HSE06-D3(BJ)//r2SCAN+rVV10 predicts that the etch step (*NH)(*O)Si(OH)2 + H2O(g) + H2O(g) → (*O)Si(OH)3 + *NH2 + H2O(g) (H2O breaking the Si-N back bond, with a second H2O as the proton's relay; once the site has reacted with 1 H2O) on Si2N2O (amorphous, surface groups per nm²: 1.7 NH2, 3.4 OH, 3.4 NH) (at the silicon atom originally bound to oxygen at 1.62, 1.63 and 1.66 Å and to nitrogen at 1.71 Å, with the 1.71 Å bond being cleaved, 1.18 nm² slab model) (remark: not checked against measurements; one patch of a glass that a learned potential made; one site of one small amorphous model; the surface is metastable, as it has a lower form) has a combined adsorption energy E_ads of both molecules in the pre-reaction complex (negative if favourable) of -1.52 eV.
r2SCAN+rVV10 predicts that the band of the antisymmetric deformation of GeH3 bonded to Ge (2 modes per cell) at the reacting site before the step GeH3* → GeH* + H2(g) (at two bonded surface atoms (Ge-GeH3 and Ge-H)) on H-terminated Si(110) (apart from the reaction site) (computational cell 1.3 nm² in area) (remark: not checked against measurements) has a surface-normal component of the infrared intensity per cell of 2.2 km/mol.
rev-vdW-DF2//r2SCAN+rVV10 gives the reaction Sn(C2H5)* + F* + C2H6(g) → Sn(C2H5)2* + HF(g) at a top Sn atom (originally bonded to 6 F) on SnF4(001) (1.65 nm² cell) (remark: not checked against measurements; a state may be metastable) a reaction energy of ligand uptake of 1.75 eV.
HSE06 gives a Sb_Y center in cubic Y2O3 (charge +1, spin 1/2, on the Y site with 6 O at a mean 2.28 Å, about C3 symmetry, nucleus: Sb with 6 O at 2.12 to 2.22 Å, part of the defect and with the most spin) (remark: this charge is never the stable one) a ¹²¹Sb nuclear quadrupole coupling constant of -45.2 MHz, a quadrupole asymmetry parameter of 0.00, an atomic spin population (Voronoi partitioning) of 0.277 electrons, a net s-electron spin within the atom's projector augmented-wave sphere of 0.342 electrons, a p-projected spin magnetization within the atom's PAW sphere of -0.008 electrons and a d contribution to the site's PAW-sphere spin magnetisation of -0.003 electrons.
r2SCAN on HSE06 geometries gives the Ti_Hf–Zr_Hf center in monoclinic HfO2 [P2_1/c, No. 14] (charge -2, spin 1, about C1 symmetry, nucleus: Zr with 7 O at 1.96 to 2.31 Å, part of the defect, 3.91 Å from the atom with the most spin) (remark: hardly checked against measurements for such a metal; the isotropic part lacks core polarization; in a test radical the isotropic part was over 25% off the all-electron value) a ⁹¹Zr dipolar hyperfine term T (A∥ = a_iso + 2T) of 0.59 MHz.
transition-state theory with Eckart tunneling on PBE0-D3(BJ)//ωB97X-D3(BJ) gives the homogeneous gas-phase silylation step PtCl2(CO)2 + Si2Cl6 → Pt(SiCl3)Cl(CO)2 + SiCl4 (remark: not checked against measurements) a log10 rate constant (cm3 molecule-1 s-1, 100 °C, high-P limit) of -42.0, a log10 rate constant (cm3 molecule-1 s-1, 200 °C, high-P limit) of -36.5, a log10 rate constant (cm3 molecule-1 s-1, 300 °C, high-P limit) of -32.9 and a log10 rate constant (cm3 molecule-1 s-1, 400 °C, high-P limit) of -30.3.
r2SCAN predicts that α-In2Se3-type Ga2SSe2 QL, atomic order S-Ga-Se-Ga-Se (bottom first) (top-tetrahedral reversed form strained to the lattice of the bottom-tetrahedral polar form) (remark: not checked against measurements) has an energy measured from that of the polar configuration of 30.20 meV per 5-atom cell and an electric potential of the vacuum above relative to the vacuum below of 1.574 V.
ωB97M-V/C-PCM//B3LYP-D4 predicts that HO2⁻ cleavage of the Si–N bond in Si(OH)F2–NHSiH3 (Si3N4 cluster model) in aqueous solution, without O–O bond scission (with 3 extra explicit water molecules and 1 M etchant, via an associative route) (remark: this method missed its lab check; the change with temperature is unreliable; a deeper minimum may come first, from which it would be higher; ωB97M-V's Si-N barriers are far below those from measured etch rates) has a common logarithm of the transition-state theory (TST) rate per bond per second in 1 molar etchant at 80 °C of 6.2.
HSE06 predicts that the Ca_Al–Ca_Al center in Al1 N1 (charge 0, spin 1, about C1 symmetry, nucleus: Al with 4 N at 1.86 to 1.90 Å, 3.81 Å from the atom with the most spin) (remark: the isotropic part lacks core polarization) has an aluminum-27 A-tensor principal value closest to zero of -12.7 MHz, an intermediate-magnitude principal component of A(²⁷Al) of -13.6 MHz and a largest-magnitude principal component of A(²⁷Al) of -14.0 MHz.
DD-r2SCAN gives the Hf_Al–La_Al center in alpha-Al2O3 [R-3c, No. 167] (most stable geometry for each charge state) (remark: its two charges lie on unlike sites or axes; not checked against measurements) a transition level ε(-1/0) measured from the VBM of 8.61 eV, a ∂(ε(0/-1) − E_VBM)/∂P of 20 meV/GPa and a pressure dependence of the (0/-1) level depth below EC, d(EC − ET)/dP of 30 meV/GPa.
TASK on r2SCAN geometries predicts that AlSb (F-43m) with Si on 6.25% of the Al sites (1.1×10²¹ cm⁻³) (periodic array of neutral dopants, at the undoped r2SCAN+rVV10 lattice, no spin-orbit coupling) (remark: not checked against measurements) has a L-valley energy relative to the conduction band minimum in the undoped host of 0.373 eV and a CBM-referenced Gamma-valley energy of the dopant-free host of 0.956 eV.
HSE06 predicts that interstitial H near the interface of HfO2 on Ge(001) (0.4 Å into the Ge from interface 2, the lower (001) face of Ge against HfO2, bonded to 1 O at charge +1, bonded to 1 O at charge -1) (remark: one site in one model; includes a wider rearrangement of the stack; its rebonding leaves an atom further out short of a bond; the H stays a proton, with its electrons on the stack's own atoms; its depth differs with its charge; this method missed its lab check) has an effective correlation energy U_eff at charge state 0 of -3.64 eV.
RPBE ΔSCF on r2SCAN+rVV10 geometries predicts that an N atom (bonded to 2 C and Ta; N-C 1.45 Å, N-Ta 1.94 Å; one of 2 alike) of intact adsorbed Ta(NMe2)5 on clean (010)-oriented NiSi surface (Pnma convention, b shorter than a and c) (surface concentration Γ = 0.44 nm⁻²) (remark: not checked against measurements; the thin slab distorts; the surface is metastable, as it has a lower form; at best metastable, as a reacted form is lower; a charge-transfer final state, so the main line may lie higher) has a core-level N 1s binding-energy shift (relative to N bonded to 2 C and Ta in gaseous Ta(NMe2)5, a mean over 5 such atoms, after adding the adsorbate-free surface's work function) of 0.99 eV.
optB88-vdW//rev-vdW-DF2 gives the bond-breaking step N2H4* → NH2NH* + hydrogen adatom on molybdenum (321) with a preadsorbed C6H6 density of 1.2 nm⁻² (slab area 1.67 × 10⁻¹⁴ cm² per cell) (remark: not checked against measurements) a reaction energy with each species adsorbed separately of -1.18 eV.
PBEsol gives the band of the Si-N stretch of NH2 bonded to Si (mixed with the motion of the slab's own bonds; 6 modes per cell) at the reacting site before the step N-H* + HfCl4 → N-HfCl3* + HCl on β-Si3N4(10-10) with 4.5 NH2 and 4.5 NH per nm² (1.3 nm² cell) (remark: such values missed their lab check in r2SCAN+rVV10) an intensity-weighted ⟨ν̃_harm⟩ of 845 cm^-1.
PBEsol gives W substituting for Ti at the coincidence interface of C54 TiSi2(001) with Si-terminated 3C-SiC(111) (one solute atom per 0.59 nm², matched at 3:7 surface cells, rotated by 10.7°, SiC strained by 1.6% and 1%, with a the shortest axis and c the longest) (remark: not checked against measurements; an idealized interface, with no sites tried inside the SiC) an impurity segregation energy at the most favourable site with respect to a substitutional lattice site in bulk TiSi2 (negative = exothermic) of 0.05 eV.
r2SCAN on PBEsol geometries predicts that Ir-site Cr impurity at the 60° dislocation (b = 1/2⟨110⟩) in cubic Ir [Fm-3m, No. 225] (Burgers vector b = 1/2⟨110⟩, ξ = ⟨110⟩, glide on (111), linear defect density of 1 per 8.1 Å) (remark: this method missed its lab check in other metals) has a dislocation binding energy Eb (Eb > 0 means attraction) of 0.25 eV.
r2SCAN+rVV10 gives a freestanding MgO thin film with (100) surfaces and 7 cation layers derived from the Fm-3m rocksalt structure (p(3×3), clean surfaces, 1 Ba on Mg sites per 79 Å², dopants one cation layer below the surface) (remark: not checked against measurements; the k-mesh can miss a band edge) an ionisation energy I for the face near the dopant sites of 5.02 eV, an ionisation potential of the surface furthest from the dopants of 5.19 eV, an EA (surface nearest the dopants) of 1.37 eV, a surface electron affinity on the side of the slab furthest from the dopant atoms of 1.54 eV and a calculated band gap Eg (counting any surface states) of 3.6 eV.
DD-r2SCAN predicts that a V_P center in Ga1 P1 (M_tot = 1 μ_B at q = +2, M_tot = 0 μ_B at q = +1) (remark: one charge is never the lowest (negative U); from an extrapolated curve; such barriers missed their lab check, and real ones can be far lower) has a non-radiative hole-capture barrier by Marcus theory, starting from charge state +1 of 0.09 eV.
PBEsol on HSE06 geometries gives the Fe_Ga–Zn_Ga center in Ga1 N1 (charge 0, spin 2, about C1 symmetry, nucleus: Ga with 4 N at 1.94 to 1.97 Å, 3.21 Å from the atom with the most spin) (remark: the isotropic part lacks core polarization) an isotropic hyperfine parameter a(⁶⁹Ga) of 15.0 MHz and a ⁶⁹Ga anisotropic hyperfine parameter b (A∥ = a + 2b) of 1.63 MHz.
r2SCAN on HSE06 geometries predicts that the Al_La–Y_La center in hexagonal La2O3 (charge -1, spin 1/2, about Cs symmetry, nucleus: Y with 7 O at 2.20 to 2.99 Å and 1 Al at 3.19 Å, part of the defect and with the most spin) (remark: the isotropic part lacks core polarization) has an isotropic part of the ⁸⁹Y hyperfine tensor of -4.83 MHz and an axial component b of the ⁸⁹Y hyperfine tensor (where A∥ = a + 2b) of -1.04 MHz.
r2SCAN gives an O atom (bonded to 2 Ga and 1 Zn at 1.84 to 1.95 Å) in amorphous Ga-Zn mixed oxide with a molar Ga-to-Zn ratio of 1:1 (quenched structure 6, no defects) (remark: such values missed their lab check; a learned potential made the glass) a nuclear quadrupole coupling constant C_Q of ¹⁷O of 4.44 MHz and a η (EFG) of 0.27.
RPBE on r2SCAN geometries predicts that a Ni_Pd center in hexagonal Pd2 Si1 [P-62m, No. 189] (most favorable crystallographically distinct site, rich conditions limited only by the pure elements or spontaneous vacancies, no other intermetallics or compounds included) (remark: not checked against measurements) has a dissolution energy of Ni from bulk Ni (Pd-rich) of 0.27 eV and a dissolution energy of Ni from bulk Ni (Si-rich) of -0.72 eV.
HSE06 ΔSCF gives an N atom (bonded to 3 Ga at 1.85 to 1.86 Å; 0.0 Å from the defect's centre; 1.1 Å into the GaN from the interface at the N face (000-1) of GaN) at an N dangling bond (backed by three Ga) (charge -1; 1.1 Å into the GaN from the interface at the N face (000-1) of GaN) in a stack of HfO2/GaN(0001) interface (remark: atoms' shifts narrowly missed their lab check; one small model of the interface) a N 1s core-level shift relative to the mean binding energy inside defect-free GaN of -1.79 eV.
RPBE predicts that substitutional Ru at the Al site of the Σ5 (210)[001] symmetric tilt grain boundary in CsCl-type NiAl (one solute per 0.73 nm² of boundary area) (remark: not checked against measurements) has an impurity segregation energy at the most favourable site with respect to a substitutional lattice site in bulk NiAl (negative = exothermic) of -1.06 eV.
HSE06 ΔSCF on r2SCAN geometries predicts that the F_O–V_O center in rutile TiO2 [P4_2/mnm, No. 136] (charge +3, atom: Ti with 4 O at 1.76 to 1.91 Å and 1 F at 2.07 Å, 2.1 Å from the defect) (remark: such values missed their lab check, which had only other elements) has a Ti 2p XPS chemical shift relative to the defect-free host of -0.22 eV.
r2SCAN+rVV10 predicts that a Pt atom (in C8H13Pt; bonded to 7 C, and to 3 Cu of the surface) of the adsorbed product of the step Pt(MeCp)Me3 → Pt(MeCp)Me2* + Me* on adsorbate-free Cu (111) facet (surface concentration Γ = 1.14 nm⁻²) (remark: the product may have lower forms) has a Pt-C bond length (min) of 2.07 Å, a longest Pt–C bond length of 2.40 Å, a shortest Pt(adsorbate)–Cu(surface) bond length of 2.69 Å, a maximum Pt–Cu bond distance to the substrate of 2.99 Å and a height z (z = 0 at the top heavy atom of the adsorbate-free surface) of 2.5 Å.
BEEF-vdW on rescaled rev-vdW-DF2 geometries predicts that Cu in place of one Ti atom 0.2 Å below the Si/Ti-terminated Ti5Si3(0001) surface (remark: the same calculation in rev-vdW-DF2 missed its lab check on pure metals) has a substitutional energy of Cu at the Ti site (μ_Cu and μ_Ti from the pure solids) of 0.59 eV and a segregation energy E_seg with respect to the same type of site at a depth of 5.1 Å (negative if this site is favoured) of -1.28 eV.
r2SCAN+rVV10 on rev-vdW-DF2 geometries predicts that an ordered monolayer of the alcohol C8H18O (R-OH → RO* + H*, R = octyl, H* on a surface anion) on bare tetragonal SrTiO3(001), TiO2-ended (4.95 molecules/nm², 3 per cell) (remark: not checked against measurements) has a per-molecule reaction energy ΔEr (from the uncoated surface and gaseous reactant, ΔEr < 0 favorable) of -2.03 eV.
a mean-field microkinetic model on rev-vdW-DF2 (worse than guessing on published processes) gives thermal ALD of Pt on Pt(111) with a Pt(CH3)3Cp half-cycle then a (CH3)2NNH2 half-cycle (doses: 10 Pa for 2 s then 100 Pa for 10 s, with 5 s purges) (remark: this model missed its lab check; the precursor already loosens a ligand as it lands; the model has no sink for the precursor's carbon, so any that stays limits growth; no growth of Pt, with solid C favoured; that may be false, as this functional puts deposition too far uphill) a net Pt gain per ALD cycle at a substrate temperature of 100 °C of 0.00 atoms/nm², a net Pt gain per ALD cycle at a substrate temperature of 200 °C of 0.00 atoms/nm², a net Pt gain per ALD cycle at a substrate temperature of 300 °C of 0.00 atoms/nm² and a net Pt gain per ALD cycle at a substrate temperature of 400 °C of 0.00 atoms/nm².
RPBE at r2SCAN's lattice predicts that F on O's site next to Si on Ge's site in α-quartz GeO2 [P3121] (charge +1, C1 symmetry, local vibrational mode: the 3rd highest of 9) (remark: its lab check passed, but had no case like this; may lie within the host's longitudinal optical band) has a mode frequency (harmonic) of 976 cm^-1.
HSE06 gives In on Si's site near the interface of amorphous SiO2 on amorphous InGaZnO4 (model 2) (5.7 Å into the amorphous SiO2 from interface 1, at a site bonded to 4 O) (remark: one site in one model) a total spin magnetic moment (q = -1) of 0.00 Bohr magnetons, a minimum bond length at the In atom (In–O bond), charge state -1 of 1.993 Å and an IAO-based partial atomic charge on In at total charge -1 of 1.38 e.